First-principles data

[the study of a magnetic slab (r2SCAN)] Ba3V2O7 (space group I4/mmm), face: (0 0 1): calculated surface band gap in one spin channel of a magnetic metal = 2.51 eV